Ga6PAs5 (P3m1) | GFN1-xTB (tight binding) | B0: 58 GPa
LuSbPNF2 (Pm, monoclinic), under biaxial strain of +1.6% in the (010) plane | DFT (PBE) | d_max from Lu to its first coordination shell: 2.253 Å | out-of-plane strain normal to (010): -0.671 %
InS (Pm-3m, cubic) | PET-MAD-S 1.6 (machine-learned potential) | relative energy E_rel (reference: I4/mcm structure): 354.8 meV atom⁻¹
AgCuAl2 (P3m1, trigonal) | DFT (r2SCAN) | DOS near EF (about ±0.2 eV): 0.250 states/eV per atom | average Fermi velocity: 8.853 10⁵ m/s
InNaO (P4/mmm, tetragonal), under biaxial strain of -1.2% in the (001) plane | PBE+rVV10L | DOS near EF (about ±0.2 eV): 0.221 states/eV per atom | average Fermi velocity: 5.577 10⁵ m/s | E_strained − E_unstrained: 1.765 meV atom⁻¹ | average in-plane stress (tensile positive): -1.211 GPa
Ga4B2N3P3 (P3m1), at 1.5 GPa | rev-vdW-DF2 | a-axis lattice constant: 3.074 Å | unit cell dimension c: 19.24 Å | mass density: 4.593 g cm⁻³ | mean nearest-neighbor separation: 1.975 Å | smallest first-neighbour distance of gallium: 1.909 Å | d_max from Ga to its first coordination shell: 2.863 Å
CsV2P2 (I4/mmm, tetragonal), constrained to the CsMn2P2 lattice | DFT (PBE) | DOS near EF (about ±0.2 eV): 0.918 states/eV per atom
TiCoSi (P-62m, hexagonal) | DFT (r2SCAN) | DOS near EF (about ±0.2 eV): 0.647 states/eV per atom